Crystal	Case	Functional	Remark	⁶⁷Zn C_Q [MHz]	η (EFG)
amorphous InGaZnO4 of low density (5.24 g/cm³)	Zn atom (neighbours O at 1.82, 1.94 and 1.97 Å; nearest metal Ga at 2.67 Å; 1.77 Å from the defect) at an O vacancy (charge +2; the missing O was bonded to 1 Ga and 3 Zn; nearest metals Zn at 1.8 Å, Ga at 2.0 Å, Zn at 2.8 Å, Zn at 2.8 Å and In at 3.5 Å)	HSE06 on r²SCAN geometries	such values missed their lab check; a learned potential made the glass; includes a lasting rearrangement of the glass	49.7	0.73